Computed values

crystal & space group & case & method & remark & result \\
\hline
β-Si3N4(0001) with 6.0 NH2 and 6.0 NH per nm² & - & reaction N-H* + N-SiHCl2* → (N)2SiHCl* + HCl (later ligand exchange; following N-H* + SiHCl3 → N-SiHCl2* + HCl; the grafted Si is bonded to one NH of the surface), 1.50 nm² cell & RPBE//r2SCAN+rVV10 & r2SCAN+rVV10 missed its lab check on barriers; a higher saddle may lie on the way; the saddle covers only a later part of the step & forward activation energy 1.64 eV; energy barrier of the reverse surface reaction, from adsorbed products 0.38 eV; energetic span δE, max(E$_{j}$ − E$_{i}$) with state j after state i, desorption included 1.64 eV \\
gaseous Ir(O)H & - & name: hydridooxoiridium & ωB97M-V without VV10//ωB97X-D3(BJ) & not checked against measurements & static isotropic electronic polarizability α$_{iso}$ 6.70 Å³ \\
(2,4-dimethylpentadienyl)(ethylcyclopentadienyl)ruthenium adsorbed on bare Cu2O(111) & - & adsorbed as the whole molecule, 0.81 per square nanometre & HSE06-D3//r2SCAN+rVV10 & not checked against measurements; the surface is metastable, as it has a lower form & E$_{slab}$+ads − E$_{slab}$ − E$_{ads}$,free -1.85 eV \\
tungstenite (S$_{2}$W) & P6$_{3}$/mmc, no. 194 & $\mathrm{C_{S}}$–$\mathrm{H_{i}}$ complex, 2H polytype, lattice parameters from experiment, C3v defect in the -1 charge state & RPBE & - & hydrogen–carbon bond distance in the defect center 1.092 Å \\
RuAl & Pm-3m & in uniaxial strain normal to (100), lateral lattice held & RPBE & the structure may change to another form before the highest stress; past the first instability in r2SCAN & true tensile stress σ at ε = 24% 31.8 GPa; true tensile stress σ at ε = 27% 31.7 GPa; true tensile stress σ at ε = 30% 31.6 GPa; true tensile stress σ at ε = 33% 31.8 GPa; true tensile stress σ at ε = 36% 32.3 GPa; true tensile stress σ at ε = 39% 32.9 GPa \\
Mg at the bcc-Mo Σ17 (530)[001] symmetric tilt grain boundary & - & substitutional at a Mo site 3.6 Å from the GB plane, one solute per 0.87 nm² & r²SCAN & this method missed its lab check & solute binding energy relative to a substitutional site in bulk Mo, negative if bound 0.23 eV \\
the reaction Mo(HBr)(NH)Br2* → Mo(NH)Br2* + HBr* on Mo/N-terminated β-Mo2N(001) & - & - & harmonic transition-state theory on r2SCAN+rVV10//rev-vdW-DF2 & the same calculation in rev-vdW-DF2 missed its lab check on barriers; the saddle has no imaginary mode on a rigid slab & log10 k$_{fwd}$ (s⁻¹) at 200 °C 10.3; log10 k$_{fwd}$ (s⁻¹) at 300 °C 10.7; log10 k$_{fwd}$ (s⁻¹) at 400 °C 10.9; base-10 logarithm of the per-site reverse rate constant in s⁻¹ at 300 °C and unit coverages 9.4 \\
diamond cubic Si & Fd-3m, no. 227 & $\mathrm{Al_{Si}}$–$\mathrm{Au_{Si}}$ complex, charge -1, spin 1/2, about Cs symmetry, nucleus: Au with 3 Si at 2.36 to 2.40 Å and 1 Al at 2.53 Å, part of the defect, 2.4 Å from the atom with the most spin & PBEsol on HSE06 geometries & - & integrated spin magnetization in the atom's Voronoi volume 0.142 electrons \\
α-quartz SiO2 & P3221 & Zr on Si's site next to interstitial H, charge -1, C1 symmetry, local vibrational mode: the highest of 4, mainly a stretch of Zr-H & r²SCAN & - & fractional contribution of the defect's hydrogen atom to the kinetic energy of the mode 0.96; inclination to the c axis of the motion of the hydrogen atom in the defect 67 deg \\
InGaZnO$_{4}$ with an amorphous structure & - & O atom (bonded to 2 In and 1 Ga; 3.64 Å from the defect) at interstitial H (charge -1; as H on metal; nearest metals In at 1.7 Å, Ga at 1.9 Å, Ga at 2.9 Å, In at 3.4 Å and In at 3.5 Å) & LAK on r2SCAN geometries & such values missed their lab check; a learned potential made the glass; usually not the lowest form at this charge; the sign means little, as η is near 1 & C_Q (e²qQ/h) of ¹⁷O 3.97 MHz \\
an isolated pair of neutral Ar and Cu atoms & - & lowest electronic state found, head-on collision, by centre-of-mass energy & scalar-relativistic Hartree-Fock & not checked against measurements & distance of closest approach at 1 eV 2.268 Å; distance of closest approach at 3 eV 1.818 Å; distance of closest approach at 10 eV 1.485 Å; distance of closest approach at 30 eV 1.213 Å; distance of closest approach at 100 eV 0.922 Å; distance of closest approach at 300 eV 0.701 Å \\
gaseous Ir(NH3)⁺ & - & cation of: ammineiridium & ωB97M-V//ωB97X-D3(BJ) & - & ground-state multiplicity 3 \\
polar orthorhombic (Pca21) Hf0.5Zr0.5O2 & - & (001) film at +2% biaxial strain, one quasi-random Hf16Zr16O64 cell, uniform polarization reversal through the tetragonal structure & r2SCAN+rVV10 & the tetragonal structure is no minimum here, so the path may pass by others & average anion displacement relative to the cations 0.529 Å; path-averaged effective charge of an anion -1.87 e \\
clean (001) surface of monoclinic WO$_{3}$ & - & ordered monolayer of the phosphonic acid C11H25O4P (R-PO(OH)2 → RPO3H* + H*, R = 11-hydroxyundecyl, H* on a surface anion), grafting density 3.69 molecules/nm², 2 per simulation cell & rev-vdW-DF2 & this kind of calculation missed its lab check; such tilts were far too large; protons moved, so the layer isn't quite the equation's product & average inclination of the tails to the substrate normal 50 deg \\
a-In–Ga–Zn–O with cation ratio In:Ga:Zn = 1:1:2 & - & O atom (bonded to 1 Ga and 3 Zn; 3.84 Å from the defect) at interstitial H (charge -1; as H on metal; nearest metals Zn at 1.7 Å, Zn at 1.8 Å, Ga at 2.2 Å, Zn at 2.9 Å and Zn at 3.1 Å) & r²SCAN & not checked against measurements; a learned potential made the glass; usually not the lowest form at this charge; includes a lasting rearrangement of the glass; without the cell's charged background, about 0.2 eV higher per unit of positive charge; with the core hole its sign may differ & initial-state oxygen 1s core-electron binding energy minus its mean value in the film without defects 0.42 eV; initial-state ΔBE(O 1s) vs. the same atom without the defect -0.06 eV \\
the reaction COOH* → CO2* + H* on Ir(211) & - & - & harmonic transition-state theory on rev-vdW-DF2 & this method missed its lab check on barriers & log10 k$_{fwd}$ (s⁻¹) at 200 °C 4.4; log10 k$_{fwd}$ (s⁻¹) at 300 °C 5.9; log10 k$_{fwd}$ (s⁻¹) at 400 °C 7.1; base-10 logarithm of the per-site reverse rate constant in s⁻¹ at 300 °C and unit coverages 4.1 \\
Sn_In with added H near the a-HfO$_{2}$/a-In$_{3}$GaZn$_{2}$O$_{8}$ interface & - & 1.5 Å into the a-In$_{3}$GaZn$_{2}$O$_{8}$ from interface 1 & HSE & one site in one model; a metastable level; this method missed its lab check & thermodynamic transition level ε(+1/0) relative to the valence band maximum of amorphous In$_{3}$GaZn$_{2}$O$_{8}$ 2.25 eV \\
clean α-Al$_{2}$O$_{3}$(0001) surface & - & surface Al atom (bonded to 3 O, and to Cl of the adsorbate; 0.3 Å above the adsorbate-free surface's top heavy atom; one of 3 alike) beside intact adsorbed TaCl5, 0.73 nm⁻² coverage & r2SCAN on r2SCAN+rVV10 geometries & - & ground-state QTAIM charge of Al 2.46 e; Al Bader charge (core-hole state, incl. hole charge) 2.88 e; range (max − min) of Al 2p3/2 shifts over like atoms in the initial-state approximation 0.29 eV \\
one Al atom replacing W in the W(110)/a-SiO$_{2}$/W(110) structure with 1.8 added O per nm² & - & electrode termination layer at interface 1, bonded to 2 O and 8 W atoms, sheet density 8.8×10¹³/cm² & LAK & one site in one model; only its sign was checked against measurements & electron Schottky barrier shift (positive if the effective work function rises) 0.06 eV \\
uncovered (111) face of rhodium & - & C atom (bonded to 3 H and Si; C-Si 1.89 Å) of intact adsorbed SiMe3(NHSiMe3), 1.01 nm⁻² coverage & r2SCAN ΔSCF on r2SCAN+rVV10 geometries & its lab check passed, but had no case like this; at best metastable, as a reacted form is lower & C 1s core-electron binding energy (CEBE) from E$_{F}$ on a scale anchored to one measured line 283.31 eV \\
clean (-111) surface of monoclinic ZrO$_{2}$ & - & ordered monolayer of the thiol C8H18S (R-SH → RS* + H*, R = octyl, H* on a surface anion) & optB88-vdW on rev-vdW-DF2 geometries & not checked against measurements; a small difference, which magnifies errors; at one density or more, protons moved, so the layer isn't quite the equation's product & reaction energy ΔE$_{r}$ per molecule inserted into the monolayer (from 2.25 to 4.51 molecules/nm², negative if downhill) -1.6 eV \\
tungsten cluster (n = 3) on a bare monoclinic-phase HfO$_{2}$(-111) substrate & - & minimum-energy piled-up or vertical arrangement & r2SCAN+rVV10 & - & minimum intra-cluster W-W bond length 2.28 Å; distance to the nearest surface O atom 2.13 Å; cluster charge by Bader (QTAIM) partitioning 0.60 e; cluster net spin magnetic moment from Hirshfeld analysis 0.0 μB; adhesion energy of the cluster to the support, without cluster relaxation energy (positive = attractive) 5.82 eV \\
V3Co & Pm-3n & r2SCAN structure & r2SCAN + Boltzmann transport with a constant mean free path & this method missed its lab check & initial slope dρ_H/dB of the ordinary Hall resistivity at 295 K (negative if electron-like) 1.06 ×10⁻¹⁰ m³/C \\
Al$_{2}$Cu & I4/mcm, no. 140 & $\mathrm{Mg_{Cu}}$, element-rich limits at μ$_{i}$ = μ$_{i}$(pure element) or where a vacancy formation energy reaches zero, other compounds neglected & optB86b-vdW on r2SCAN geometries & not checked against measurements & heat of solution of bulk magnesium at the Cu-rich limit 1.48 eV; heat of solution of bulk magnesium at the Al-rich limit 1.00 eV \\